Simulation summary

Q: What does mTASK give for a Ti-on-Nb substitution (site 1 of 3) in trigonal Nb$_{10}$Ga$_6$C (space group No. 162) (1 of 30 replaced)?
A: The density of states within about 0.4 eV of the Fermi level is 0.501 states/eV per atom.

Task: estimate the HSE06 hybrid DFT result for a Cd-on-Al substitution in tetragonal MgAg$_6$Al (space group No. 123) (1 of 4 replaced).
Answer: density of states within about 0.4 eV of the Fermi level 0.249 states/eV per atom

Q: What does DFT (PBEsol) give for a neutral vacancy on the Ni sublattice in tetragonal SrPtNiGa$_2$ (space group No. 129) (30-atom simulation cell)?
A: The density of states within about 0.4 eV of the Fermi level is 0.503 states/eV per atom.

Q: What does DFT (PBEsol) give for a Ga-on-Au substitution in orthorhombic Pt$_3$Au (space group No. 65) (1 of 8 replaced)?
A: The density of states within about 0.4 eV of the Fermi level is 1.042 states/eV per atom.

Task: estimate the r2SCAN meta-GGA result for trigonal SnGeTe$_3$ (space group No. 162).
Answer: density of states within about 0.4 eV of the Fermi level 0.321 states/eV per atom

Q: What does rev-vdW-DF2 give for a Si-on-Ge substitution (site 1 of 3) in monoclinic Ti$_3$Nb$_3$Ge$_4$ (space group No. 5) (1 of 12 replaced)?
A: The density of states within about 0.4 eV of the Fermi level is 0.468 states/eV per atom.

Task: estimate the r2SCAN-L result for a P-on-Te substitution (site 1 of 3) in tetragonal La$_2$SbTe$_3$ (space group No. 129) (doped with 4.17% phosphorus).
Answer: density of states within about 0.4 eV of the Fermi level 0.203 states/eV per atom

Q: What does mBEEF give for Cu2In3GaTe8 (space group F222)?
A: The density of states within about 0.4 eV of the Fermi level is 0.578 states/eV per atom.

Q: What does r2SCAN meta-GGA give for a Si-on-C substitution in trigonal Nb$_2$C (space group No. 164) (1 of 9 replaced)?
A: The density of states within about 0.4 eV of the Fermi level is 0.472 states/eV per atom.

Q: What does DFT (PBEsol) give for trigonal ordered Sr$_{0.5}$Ca$_{0.5}$AuSn (space group No. 164) (remark: doubtful)?
A: The density of states within about 0.4 eV of the Fermi level is 0.374 states/eV per atom.

Q: What does r2SCAN+D3(BJ) give for a neutral Hf-on-Mo antisite (site 2 of 2) in HfMo2N3 (space group P6322) (36-atom cell)?
A: The density of states within about 0.4 eV of the Fermi level is 0.354 states/eV per atom.

Task: estimate the BEEF-vdW result for monoclinic CaMg$_2$Zn$_9$ (space group No. 12).
Answer: density of states within about 0.4 eV of the Fermi level 0.283 states/eV per atom

Q: What does r2SCAN meta-GGA give for a La-on-Hf substitution in tetragonal Co$_2$HfSi$_2$ (space group No. 139) (1 of 5 replaced)?
A: The density of states within about 0.4 eV of the Fermi level is 0.512 states/eV per atom.

Task: estimate the DFT-LDA result for a neutral Ni-on-Rh antisite defect (site 2 of 3) in trigonal Rh$_3$NiAl$_6$ (space group No. 156) (30-atom simulation cell).
Answer: density of states within about 0.4 eV of the Fermi level 0.453 states/eV per atom

Task: estimate the OFR2 result for rhombohedral Sr$_3$La$_3$ScSe$_8$ (space group No. 166).
Answer: density of states within about 0.4 eV of the Fermi level 0.400 states/eV per atom

Task: estimate the HSE06 hybrid DFT result for orthorhombic ordered Zr$_{0.5}$Ti$_{0.5}$Si$_{0.75}$Ge$_{0.25}$Te (space group No. 42) (remark: doubtful: it relaxed to a cell whose proportions differ from the given one's by over 8%).
Answer: density of states within about 0.4 eV of the Fermi level 0.212 states/eV per atom and energy of mixing from ZrTiGe2Te2 and ZrTiSi2Te2 in the P4mm structure 2.319 meV/atom

Q: What does HSEsol give for a Ga-on-Si substitution (site 6 of 9) in trigonal Sn$_2$Si$_9$C (space group No. 156) (1 of 27 replaced)?
A: The density of states within about 0.4 eV of the Fermi level is 0.058 states/eV per atom.

Task: estimate the AM05 result for a Li-on-Pd substitution (site 2 of 3) in tetragonal La$_2$Pd$_4$AgSi$_3$ (space group No. 115) (1 of 16 replaced).
Answer: density of states within about 0.4 eV of the Fermi level 0.577 states/eV per atom

Task: estimate the OFR2 result for a Cl-on-Te substitution in hexagonal Sc$_{10}$Sb$_3$Te$_3$ (space group No. 189) (1 of 6 replaced).
Answer: density of states within about 0.4 eV of the Fermi level 0.832 states/eV per atom

Q: What does r2SCAN+rVV10 give for V4AuCuC2 (space group P-6m2)?
A: The density of states within about 0.4 eV of the Fermi level is 0.640 states/eV per atom.

Task: estimate the DFT-LDA result for CaAs (space group P-62m).
Answer: density of states within about 0.4 eV of the Fermi level 0.137 states/eV per atom

Q: What does DFT-LDA give for a Bi-on-Zr substitution (site 1 of 4) in trigonal ordered Hf$_{0.2}$Zr$_{0.8}$Se$_{1.4}$Te$_{0.6}$ (space group No. 156) (doped with 25% bismuth)?
A: The density of states within about 0.4 eV of the Fermi level is 0.304 states/eV per atom.

Task: estimate the DFT (PBEsol) result for tetragonal GaGe$_2$Sb (space group No. 122).
Answer: density of states within about 0.4 eV of the Fermi level 0.085 states/eV per atom

Q: What does SG4 give for rhombohedral Ru$_2$RhCoAl$_4$ (space group No. 166)?
A: The density of states within about 0.4 eV of the Fermi level is 0.550 states/eV per atom.

Q: What does HISS give for a Na-on-La substitution in orthorhombic La$_2$Cu$_2$O$_5$ (space group No. 55) (1 of 8 replaced)?
A: The density of states within about 0.4 eV of the Fermi level is 0.131 states/eV per atom.

Task: estimate the SOGGA result for a neutral vacancy on the Ir sublattice in orthorhombic SrIrIn$_2$Ga$_2$ (space group No. 51) (24-atom simulation cell).
Answer: density of states within about 0.4 eV of the Fermi level 0.321 states/eV per atom

Q: What does r2SCAN+SOC give for an Y-on-Pt substitution in trigonal Pt$_2$Al$_3$ (space group No. 164) (1 of 12 replaced)?
A: The density of states within about 0.4 eV of the Fermi level is 0.194 states/eV per atom.

Task: estimate the DFT (PBEsol) result for a neutral Ta vacancy in NaSrTa2O6 (space group Cmmm) (30-atom cell).
Answer: density of states within about 0.4 eV of the Fermi level 0.625 states/eV per atom

Task: estimate the PBEsol+D3(BJ) result for a Ga-on-Al substitution in monoclinic Ag$_2$Zn$_3$Al$_2$ (space group No. 12) (1 of 8 replaced).
Answer: density of states within about 0.4 eV of the Fermi level 0.316 states/eV per atom

Q: What does HSE06 hybrid DFT give for orthorhombic La$_2$Pd$_4$ZnAl$_3$ (space group No. 21)?
A: The density of states within about 0.4 eV of the Fermi level is 0.566 states/eV per atom.

Task: estimate the HSE06 hybrid DFT result for C substituting for O (next to 2 Sn) in Ba3ScSn2O9 (space group P-3m1) (1 in 18).
Answer: density of states within about 0.4 eV of the Fermi level 0.003 states/eV per atom

Q: What does r2SCAN meta-GGA give for a Zr-on-Ru substitution in L12 NbRu$_3$ (1 of 24 replaced)?
A: The density of states within about 0.4 eV of the Fermi level is 1.038 states/eV per atom.